Formula & Symmetry & Case & Method & Remark & Conduction-band effective mass [mₑ] \\
\hline
ordered W0.5Mo0.5Se0.75Te1.25 & P3m1, No. 156 & +1% uniaxial deformation along [0001] & optB88-vdW & - & 0.47 \\
ordered In0.25Ga0.75Se & P3m1, No. 156 & - & PBE+D3(BJ) & - & 0.09 \\
CuP2SbSe6 & P-31c, No. 163 & +1.6% biaxial strain parallel to (11-20) & PBE+D3(BJ) & - & 0.14 \\
V2O5 & C2/m, No. 12 & - & DFT (PBEsol) & - & 1.95 \\
ordered Mg0.5Cd0.5GaAlO4 & Imm2, No. 44 & under uniaxial strain of +2% in the [100] direction, other dimensions fixed & MS2 & - & 0.28 \\
ordered AlSe0.25S0.75 & P-3m1, No. 164 & P-3m1 configuration, 17% heteroatomic pairs & RPBE+D3 & - & 0.56 \\
Cu7AgO4 & P2/m, No. 10 & +0.75% biaxial strain parallel to (010) & DFT (PBEsol) & doubtful: the k-points may have missed a band edge, or a crossing of bands & 1.02 \\
Sn3CdO4 & P4mm, No. 99 & - & DFT-LDA & doubtful & 0.92 \\
ordered Hf0.25Zr0.25Ti0.5O2 & Pm, No. 6 & -0.75% uniaxial deformation along [010] & DFT (PBEsol) & doubtful & 1.85 \\
TaScPb2O6 & P4/mmm, No. 123 & external pressure of 8 GPa & GLLB-SC & doubtful & 0.57 \\
In2Ca2O5 & Ima2, No. 46 & -1% biaxial strain parallel to (001) & DFT (PBE) & - & 0.33 \\
LiCH3O3 & Pna21 & - & PBE+D3(BJ) & - & 3.18 \\